* HfLaO6SrY (P21, No. 4): derived from the RPA on formation and cohesion (on r2SCAN's orbitals) formation energy per oxygen atom in the random phase approximation -6.18 eV
* Ge3SrW5 (P-1, No. 2): r2SCAN density 11.64 g/cm³, energy relative to competing phases 72 meV atom⁻¹, cohesive energy E_c 6.04 eV/atom, DOS at the Fermi level 0.36 per eV per atom
* Gd2SnO4 (P21/m): r2SCAN+rVV10 density 6.84 g/cm³, energy relative to competing phases 85 meV atom⁻¹, cohesive energy E_c 6.42 eV/atom
* BCr3S6 (Pnma, No. 62): r2SCAN+rVV10 computed minimum direct energy gap 0.86 eV
* Hg2PdSn (Cmce, No. 64): r2SCAN+rVV10 total magnetic moment per atom 0.0 μB/atom
* orthorhombic antiperovskite Ba3OSi: r2SCAN total magnetic moment per atom 0.0 μB/atom
* Tl6Se2S (P-3): HSE06+D3 computed minimum direct energy gap 1.18 eV, computed band gap with SOC 0.78 eV, density 9.09 g/cm³, energy relative to competing phases -3 meV atom⁻¹
* Ba2Sc2Te5 (Pnma): r2SCAN computed VBM–CBM gap 0.5 eV
* P5SiTi2V (P212121, No. 19): r2SCAN+rVV10 formation enthalpy -0.8 eV/atom
* BiCs3Te3 (P213, No. 198), (110)-oriented surface: r2SCAN+rVV10 surface formation energy 0.2 J/m^2
* Zr8C5 (R-3m): r2SCAN atomic volume 16 Å³ per atom
* AlS5ScZn2 (R3m, No. 160): HSE06 computed VBM–CBM gap 2.8 eV
* Fe6Ga2Nb3Zr (P3m1, No. 156), (11-20)-oriented surface: r2SCAN work function Φ 4.2 eV
* Ti2NiB3 (Cmcm), compare: mixture: LDA against the same mixture LDA energy relative to the mixture of competing phases 30 meV atom⁻¹
* AlFeSi (P4/nmm, No. 129), double counting: fixed, bands: r2scan, kelvin: 600: r2SCAN+DMFT at 600 K with a fixed double counting magnetic-ion contribution to the states at the poorer edge of the DMFT gap (0 if there is no gap or a wide band sets it) 0.00 %
* CoMn3P (P4mm, No. 99): r2SCAN density 4.90 g/cm³, cohesive energy E_c 3.46 eV/atom
* As2Au5Ti2 (Pc, No. 7): r2SCAN+rVV10 computed VBM–CBM gap 0.0 eV
* FeLa2RhTe6 (P2/c, No. 13): r2SCAN+rVV10 density 7.05 g/cm³, energy relative to competing phases 180 meV atom⁻¹, cohesive energy E_c 4.37 eV/atom, DOS at the Fermi level 0.31 per eV per atom
* Ge2N7Ti4 (R-3m, No. 166): r2SCAN atomic volume 11 Å³ per atom
* InO6RhV (Cmcm, No. 63): r2SCAN (remark: the magnetic order is undecided) maximum atomic magnetic moment μ_max 0.40 μB, μ_0M_s 0.04 T, absolute DOS spin polarization at E_F 47 %, energy advantage of parallel spin alignment over the best alternative arrangement 0.0 meV per magnetic atom
* MnVO4 (I41md): r2SCAN+U computed minimum direct energy gap 0.63 eV
* CoNi4Pt (Cmmm, No. 65): r2SCAN formation enthalpy 0.0 eV/atom
* B20 NiSi, (201)-oriented surface, nonmagnetic calculation: r2SCAN surface formation energy 0.9 J/m^2
* S5Sc2 (P-1, No. 2): r2SCAN+rVV10 atomic volume 23 Å³ per atom